Computed values

crystal & space group & case & theory & result & experimental value \\
\hline
GdRu2Si & Cmcm & - & r²SCAN & B_0 158 GPa & - \\
CsCaBi & P4/nmm & - & HSEsol & calculated minimum direct band gap 1.79 eV; theoretical density 4.81 g/cc; E_compound − E_competing phases -108 meV atom⁻¹ & - \\
monoclinic MnFe₂TcO₆ & Pc, no. 7 & - & r2SCAN+U & maximum local moment m_max 4.09 Bohr magnetons; saturation magnetization 0.00 T; energy advantage of parallel spin alignment over the best alternative arrangement -185 meV per magnetic atom & - \\
tetragonal PdCu₄ & I4/m, no. 87 & - & r²SCAN & E_f -0.07 eV per atom & - \\
TbPt2Zn & Fm-3m & - & GGA-PBE & V/N 18.4 Å³ per atom & - \\
tetragonal LaCoSi₃ & I4mm, no. 107 & - & r²SCAN & B_0 120 GPa & - \\
tetragonal Ti₆InAlN₂ & P4/mmm, no. 123 & - & r²SCAN & V/N 14.3 Å³ per atom & - \\
rhombohedral Ac₃SbO₃F₃ & R3m, no. 160 & - & HSE06 & calculated band-gap energy 2.21 eV & - \\
ZnSeO3 & Pnma & - & r²SCAN & E_f -1.15 eV per atom & ZnSeO3 (α): formation enthalpy = -636.8 kJ/mol, or -1.32 eV/atom (298 K, approximate, derived from dissolution enthalpy, acid solution calorimetry) \\
orthorhombic Fe₆Rh₂N & Cmmm, no. 65 & - & r²SCAN & E_compound − E_competing phases 118 meV atom⁻¹; electronic density of states at the Fermi level N(E_F) 0.52 per eV per atom & - \\
orthorhombic Zr₃C₂ & Fddd, no. 70 & - & r²SCAN & E_f -0.89 eV per atom & - \\
tetragonal LaMnFeP₂ & I4̄m2, no. 119 & - & r²SCAN & total magnetic moment per atom 0.00 μB/atom & - \\
KAg2BaTe4 & I4mm & - & r²SCAN & theoretical density 5.92 g/cc; E_compound − E_competing phases -6 meV atom⁻¹; E_coh 3.08 eV per atom; electronic density of states at the Fermi level N(E_F) 0.24 per eV per atom & - \\
ScTi5Cl12 & P1 & transition: Curie & r2SCAN linear response & linear-response Curie–Weiss temperature Θ_CW -231 K & - \\
Cs3Sb & P63/m & - & GGA-PBE & V/N 67.0 Å³ per atom & - \\
cubic KCuNiF₆ & F4̄3m, no. 216 & - & r2SCAN+U & E_f -2.24 eV per atom & - \\